an O vacancy with added H and F near the interface of nitrided SiO2 on the polar faces of 4H-SiC, 0.9 Å into the amorphous SiO2 from interface 1, the Si face, (0001), of 4H-SiC against nitrided SiO2
functional: hybrid DFT (HSE06)
remark: one site in one model; shallow levels aren't counted
thermodynamically stable charge state with E_F at the 4H-SiC valence band maximum: 2 e
equilibrium defect charge with E_F aligned to the bottom of the conduction band of 4H-SiC: 0.00 e